Computed values

Calculations on orthorhombic Al2CuIr (Cmme, #67) (-2.4% uniaxial strain along [010]) with LDA yield a density of states N(E) averaged over approximately E_F ± 0.2 eV of 0.089 states/eV per atom.
With r2SCAN, we obtain for Mn2IrAl2B2 (Cmmm) (on the lattice of Mn2CoAl2B2) a density of states N(E) averaged over approximately E_F ± 0.2 eV of 0.331 states/eV per atom, a spin polarisation of the electronic states near the Fermi level of 58.20 % and a maximum spin magnetic moment on a single atom of 0.608 μB.
With PBEsol, we obtain for orthorhombic FeWNb6 (Amm2, #38) (on the lattice of V6WFe) a density of states N(E) averaged over approximately E_F ± 0.2 eV of 0.594 states/eV per atom.
With PBEsol, we obtain for monoclinic CaBaN4 (C2, #5) (+3% shear strain between [001] and [010]) a density of states N(E) averaged over approximately E_F ± 0.2 eV of 0.432 states/eV per atom, an E_strain of 1.602 meV per atom and a stress in shear of 1.117 GPa.
With HSE06, we obtain for TaRu (Cmcm) (on the lattice of TaCu) a density of states N(E) averaged over approximately E_F ± 0.2 eV of 0.901 states/eV per atom.
Calculations on tetragonal Al2Ga2Lu (I4/mmm, #139) with HSE06 yield a density of states N(E) averaged over approximately E_F ± 0.2 eV of 0.286 states/eV per atom.
With r2SCAN, we obtain for trigonal Sn3Au3CoIn2 (P3m1, #156) (on the lattice of In2AgAu3Sn3) a density of states N(E) averaged over approximately E_F ± 0.2 eV of 0.504 states/eV per atom and a maximum spin magnetic moment on a single atom of 2.213 μB.
With LAK, we obtain for trigonal BaSi2 a density of states N(E) averaged over approximately E_F ± 0.2 eV of 0.252 states/eV per atom and an average Fermi velocity of 5.703 10⁵ m/s.
With PBEsol, we obtain for tetragonal PbAu3Sr (P4/nmm, #129) a density of states N(E) averaged over approximately E_F ± 0.2 eV of 0.405 states/eV per atom, a G_H of 12.24 GPa, a polycrystalline Young's modulus (Hill) of 34.60 GPa, an elastic stiffness c11 of 66.41 GPa, an elastic stiffness c12 of 58.73 GPa and an elastic stiffness c13 of 73.70 GPa.
Calculations on SnCd2STe2 (P-3m1) (on the lattice of SnGe2STe2) with PBEsol yield a density of states N(E) averaged over approximately E_F ± 0.2 eV of 0.172 states/eV per atom.
With LAK, we obtain for TaTcIrAl (P42/mmc) a density of states N(E) averaged over approximately E_F ± 0.2 eV of 0.082 states/eV per atom.
With MS-B86bl, we obtain for tetragonal Zn3Rh4P (I4/mmm, #139) a density of states N(E) averaged over approximately E_F ± 0.2 eV of 0.251 states/eV per atom.